First-principles data

Compound  Space group  System  Method  Remark  Result
monoclinic Si5C2Ge3  Cm  V(Ge) (q = 0) defect (site 2 of 3), supercell size: 30 atoms, reference: pure elements  SevenNet-l3i5 (machine-learned potential)  doubtful: it relaxed to a cell whose proportions differ from the given one's by over 8%  energy of formation 0.8 eV
monoclinic Ga4P2AsSb  Cm  -  DFT (PBEsol)  -  shortest interatomic distance 2.342 Å
rhombohedral HfZrCO  R3m  Zr(Hf) (q = 0) defect, supercell size: 28 atoms, reference: pure elements  DFT (PBEsol)  -  energy of formation -0.1 eV
orthorhombic LuYNi2In  Amm2  (0 1 0) face, thickness t = 3.8 Å  DFT (PBEsol)  -  surface energy per unit area 1.5 J/m^2
trigonal Al6As5P  P31m  (10-10) face, thickness t = 6.0 Å  r2SCAN+D3(BJ)-ATM  -  ionization potential 5.8 eV
orthorhombic PdNiGeSi  Pmn2_1  (0 1 0) face, thickness t = 5.5 Å  DFT (LDA)  -  D(E) averaged from about 0.2 eV below to about 0.2 eV above E_F 0.588 states/eV per atom
titanium nitride (TiN)  -  Cl(N) defect, 1 in every 16 substituted  LDA (VWN)  doubtful: the k-mesh, or the interpolation on it, may be too coarse  D(E) averaged from about 0.4 eV below to about 0.4 eV above E_F 0.400 states/eV per atom
orthorhombic Hf2SnGeO8  Immm  -  SCAN  -  calculated VBM–CBM gap 2.4 eV